Compound  Symmetry  Functional  Result
HfSnS3 (hafnium tin sulfide)  Pnma, No. 62  HSE06 hybrid DFT  theoretical band gap 1.32 eV
Zn3CoMn3O7 (zinc cobalt manganese oxide)  P63, No. 173  r2SCAN meta-GGA  theoretical least direct gap 0.21 eV